First-principles data

When Tl2MgTe2 (space group R-3m) is calculated with rev-vdW-DF2, the calculated electronic band gap is 0.00 eV.

We ran hybrid DFT (HSE06) on calcite-type GaBO3 and found that its magnetization M is 0.00 Bohr magnetons per atom.

When Sc3Se4(0001) surface (space group R-3m) is calculated with DFT (r2SCAN), the surface energy per unit area is 0.04 J m⁻².

When Mg6Se7 (space group P-3m1) is calculated with hybrid DFT (HSE06), the calculated electronic band gap is 2.03 eV.

We ran DFT (r2SCAN) on SrLaC4 (space group Imma) and found that its calculated electronic band gap is 0.00 eV.

We ran hybrid DFT (HSE06) on (PH4)Cl·3HF (space group P1) and found that its calculated electronic band gap is 7.06 eV.

When ordered In0.25Al0.75N (space group P-43m) is calculated with DFT (r2SCAN), the volume per atom is 11.6 Å³/atom.

We ran AMSET without the carriers' screening of phonons (r²SCAN's bands fitted to HSE06's, with spin-orbit coupling) on ordered Li3HfZr2.5Ti0.5Ni4In3Pb (space group Cm) (temperature: 300, bands: hse06, carriers: electrons, doping: 19) and found that its AMSET-predicted Seebeck coefficient α at 300 K for 10¹⁹ cm⁻³ electron doping is -387 μV K⁻¹, its peak n-type thermoelectric power factor S²σ at 300 K from AMSET is 50.2 μW/(cm K²), its AMSET-calculated best-axis power factor (PF) at 300 K, maximized over electron concentration is 58.8 μW/(cm K²), its ratio of the maximum n-type power factor along the best axis to the worst-axis power factor at the same carrier concentration (AMSET, 300 K) is 1.4 and its peak dimensionless figure of merit for electron carriers at 300 K with an assumed phonon thermal conductivity κ_ph is 0.92.

When FeRhO3 (space group R3c) (gap: own, wavelength: 589, thickness: 500) is calculated with r²SCAN+U with independent particles and r²SCAN+U's gap, the spread in the absorption edge across light polarizations is 0.00 eV, the optical absorption coefficient α at 589 nm is 28.29 per μm, the photovoltaic efficiency limit for an absorber thickness of 500 nm is 29.2 % and the high-frequency dielectric constant ε_∞ in the independent-particle approximation is 9.82.

When Li3BO (space group Immm) is calculated with DFT (r2SCAN), the heat of formation is -1.15 eV atom⁻¹.

We ran DFT (r2SCAN) on AgInSi2AsP3 (space group P1) and found that its mass density is 4.34 g/cm³, its E_hull (compound itself excluded from the hull) is 9 meV atom⁻¹ and its crystal binding energy relative to isolated atoms is 3.66 eV atom⁻¹.

When ordered ZnGa0.5Al0.5 (space group R3m) is calculated with r²SCAN+rVV10, the calculated electronic band gap is 0.00 eV.

We ran DFT (r2SCAN) on MnPtGe (space group F-43m) and found that its heat of formation is -0.48 eV atom⁻¹.

We ran DFT (r2SCAN) on YNbB4 (space group P6/mmm) and found that its bulk modulus B_0 is 222 GPa.

When K11In(PO4)4 (space group P1) is calculated with G₀W₀@r²SCAN, the calculated G0W0 direct quasiparticle gap is 6.45 eV.

When ZnBeFe2Si2O8 (space group R3) is calculated with r²SCAN+U, Reuss's bound at 300 K, the bulk modulus at 300 K (Reuss average, r2SCAN+U) is 133.4 GPa.

When Zn2NiSeO6 (space group C2/c) is calculated with r²SCAN+U, the bulk modulus B_0 is 165 GPa.

When the (110) surface of HfTiNb2 (space group F-43m) is calculated with DFT (PBEsol), the E_vac − E_F is 4.40 eV.

We ran DFT (r2SCAN) on La2Ti4O11 (space group P31c) and found that its magnetization M is 0.00 Bohr magnetons per atom.

We ran r²SCAN+rVV10 on In2TiS5 (space group P-1) and found that its bulk modulus B_0 is 57 GPa.

When LiAgCu2O4 (space group C2/m) (temperature: 300) is calculated with Boltzmann equation in r²SCAN+U, the r2SCAN+U BTE lattice thermal conductivity κ_lat at 300 K, averaged over x, y and z is 10.11 W m⁻¹ K⁻¹, the smallest principal value of the r2SCAN+U lattice thermal conductivity tensor at 300 K is 2.70 W m⁻¹ K⁻¹, the r2SCAN+U anisotropy ratio (max/min) of the lattice thermal conductivity at 300 K is 9, the mean fractional phonon linewidth ⟨Γ/ω⟩ at T = 300 K from r²SCAN+U is 3.9 % and the off-diagonal share of the phonon thermal conductivity at 300 K in an r2SCAN+U BTE calculation is 3.10 %.

We ran DFT (r2SCAN) on Re4Pt3 (space group P-3m1) and found that its mass density is 21.27 g/cm³, its E_hull (compound itself excluded from the hull) is 223 meV atom⁻¹, its crystal binding energy relative to isolated atoms is 6.74 eV atom⁻¹ and its density of states at the Fermi level is 0.82 per eV per atom.

When Co3Ni3CuSi14 (space group R3) is calculated with DFT (r2SCAN), the modulus of rigidity is 84 GPa and the elastic modulus (E) is 218 GPa.

When cubic perovskite CsCdBr3 (temperature: 600, doping: 21) is calculated with DFT (r2SCAN), the n-type PF_best/PF_worst at 600 K and the optimal doping for the best axis is 1.0, the N_v*K* (p = 10²¹ cm⁻³, T = 600 K) is 3.6 and the p-type power factor anisotropy at 600 K (best-axis peak over worst-axis value at the same doping) is 1.0.

When ZnVN2(213) surface (space group I-42d) is calculated with DFT (r2SCAN), the surface energy per unit area is 1.44 J m⁻².

When RuAs4 (space group C2/m) is calculated with r²SCAN+rVV10, the volume per atom is 19.4 Å³/atom.

We ran DFT (r2SCAN) on the (301) surface of Hf2Ni (space group I4/mcm) (no spin) and found that its surface energy per unit area is 2.20 J m⁻².

When Ta2Fe4ZnSi (space group P4/mmm) is calculated with hybrid DFT (HSE06), the calculated electronic band gap is 1.09 eV.

We ran DFT (r2SCAN) on Li3NiIr5Zn (space group P1) (remark: the magnetic order is undecided) and found that its magnetization M is 0.06 Bohr magnetons per atom.

When FeCrO2(OH)2 (space group R3m) is calculated with r²SCAN+rVV10, the modulus of rigidity is 43 GPa and the elastic modulus (E) is 116 GPa.

When TiVO3 (space group R3c) (temperature: 300) is calculated with Boltzmann equation in r²SCAN (remark: without scattering by spins), the BTE-calculated mean phonon thermal conductivity κ_ph at 300 K using the r²SCAN functional is 16.26 W m⁻¹ K⁻¹, the minimum principal component of κ_ph(300 K) from the BTE at the r²SCAN level is 14.86 W m⁻¹ K⁻¹ and the highest-to-lowest directional ratio of lattice thermal conductivity κ_l at 300 K obtained by solving the BTE with r2SCAN force constants is 1.28.

We ran DFT (r2SCAN) on L11 CoPt (space group R-3m) and found that its largest atomic magnetic moment is 2.09 μ_B, its magnetization is 0.97 T, its Fermi-level spin polarization magnitude is 62 % and its energetic preference for ferromagnetism over the lowest-lying alternative ordering is 112 meV per magnetic atom. As measured, CoPt (CuAuI type, P4/mmm) has an ordered moment of 1.6 μB (for Co, ordered). As measured, CoPt (P4/mmm) has a saturation magnetisation of 1 T (0 K, bulk).